Simulation summary

Crystal  System  Theory  Remark  Result
OH-terminated amorphous SiO₂ (4.1 OH nm⁻²)  hexafluoroacetylacetone (enol) adsorbed, lateral cell area: 1.45 nm²  HSE06-D3(BJ)//r2SCAN+rVV10  not checked against measurements; one patch of a glass that a learned potential made; the slab has a lower form  energy of molecular adsorption, with negative values meaning bound -0.84 eV
underdense amorphous InGaZnO₄ of density 5.24 g/cm³  O atom (neighbours Ga at 1.87 Å (which has 4 O), Zn at 1.90 Å (4 O), Zn at 1.91 Å (4 O)), defect-free quenched configuration #4  LAK ΔSCF on r2SCAN geometries  not checked against measurements; a learned potential made the glass  O 1s core-level shift (CLS) from the mean O binding energy in the pristine film 0.08 eV
unsupported 2-cation-layer (111) slab cleaved from ferroelectric o-HfO₂ (Pca21)  top and bottom surfaces each with 4 adsorbed H₂O per 45 Å² cell, polar direction c  r2SCAN on r2SCAN+rVV10 geometries  not checked against measurements  total energy of the corresponding bulk phase relative to the bulk m-phase (P21/c) 61.7 meV per cation
clean (0001) surface of ruthenium  inhibitor layer of (3-aminopropyl)triethoxysilane (bound by APTES → SiC9H22NO3* + ½ H2), lateral cell area: 1.57 nm²  rev-vdW-DF2//r2SCAN+rVV10  r2SCAN+rVV10 missed its lab check on layers' densities and losses  saturation coverage, until sites run out or further molecules gain over 2.0 eV less than the first 1.3 molecules per nm²
H-covered Si(001)-2×1 with unrebonded SB steps  reaction SiH2(g) + H* → SiH3* (insertion in a surface bond) at a surface Si atom at a step's edge, 4.73 nm² cell  r2SCAN+rVV10  -  new Si-Si bond length in the product 2.35 Å; length of the newly formed Si-H bond in the product 1.48 Å